DFT results

Within DFT (PBEsol), rhombohedral tin rhenium fluoride SnReF$_6$ in R$\bar{3}$, #148 is found to have a V/N of 17 Å^3/atom.
Within r2SCAN meta-GGA, hexagonal LuNiPb intermetallic in P6$_3$mc, #186 is found to have a V/N of 21 Å^3/atom.
hexagonal lanthanum palladium copper germanide La$_2$PdCuGe$_2$ in P$\bar{6}$m2, #187 was studied in PET-OMat-S (machine-learned potential), where its lowest optical phonon frequency at Γ (imaginary shown as negative) equals -34.37 1/cm.
Within r2SCAN meta-GGA, tetragonal strontium copper oxide Sr$_4$CuO$_5$ in I4/m, #87 is found to have an enthalpy of formation of -2.4 eV atom⁻¹.
Within r2SCAN meta-GGA, Y4Ag3Zn in P4/mmm is found to have a density of states within about 0.2 eV of the Fermi energy of 0.636 states/eV per atom.
Pd2CuSn in P4/mmm was studied in TM, where its enthalpy of formation equals -0.4 eV atom⁻¹.
chalcopyrite CuAlS$_2$ in I$\bar{4}$2d, #122 was studied in DFT (PBEsol), where its directional harmonic mean hole mass ⟨1/m$_h$*⟩⁻¹ equals 0.656 mₑ. When it is measured, the hole mass is 1.1 m_e (single crystal, heavy holes, topmost valence band V1, from exciton translation mass 1.0-1.3, exciton reflectivity analysis).
Pt2Mo-type VNi$_2$ in Immm, #71 (+3.6% biaxial strain in the (001) plane) was studied in optB86b-vdW, where its calculated band-gap energy equals 0.0 eV.
monoclinic Fe$_2$Co$_2$Pd$_5$Au$_3$ intermetallic in Cm, #8 was studied in r2SCAN meta-GGA, where its density of states within about 0.4 eV of the Fermi energy equals 0.607 states/eV per atom, its spin polarisation in the vicinity of the Fermi level equals -58.66 % and its maximum local spin moment equals 3.489 μ_B.
tetragonal uranium nickel phosphide UNi$_2$P$_2$ in P4/nmm, #129 was studied in DFT (PBEsol), where its V/N equals 14 Å^3/atom.
1T-TaS2 in P-3m1 was studied in HSE06+D3(BJ), where its density of states within about 0.2 eV of the Fermi energy equals 0.392 states/eV per atom and its mean carrier speed at the Fermi energy equals 6.689 10⁵ m/s.
Within DFT (PBEsol), SrCaSn2O6 in P4/mmm (remark: without LO-TO splitting) is found to have a highest phonon wavenumber at q = 0 (without LO–TO splitting) of 810 1/cm.
monoclinic Pd$_3$Co$_7$ intermetallic in C2/m, #12 was studied in optPBE-vdW, where its magnetic moment equals 1.3 μB per atom.
Within DFT (PBEsol), orthorhombic NbIrCo$_2$ intermetallic in Amm2, #38 (-1% uniaxial strain along [010]) is found to have a V/N of 13 Å^3/atom.
trigonal Co$_2$Cu$_4$Al$_9$ intermetallic in P$\bar{3}$m1, #164 was studied in MS-PBEl (remark: doubtful: it includes the strain energy of another functional's geometry), where its enthalpy of formation equals -0.3 eV atom⁻¹.
Within DFT (PBEsol), HfZr2Ag in P4/mmm (-2% biaxial strain in the (110) plane) is found to have a density of states within about 0.2 eV of the Fermi energy of 0.776 states/eV per atom, a mean carrier speed at the Fermi energy of 3.035 10⁵ m/s, an energy difference ΔE with respect to the unstrained lattice of 7.778 meV atom⁻¹ and a mean in-plane stress σ$_∥$ (positive = tensile) of -3.039 GPa.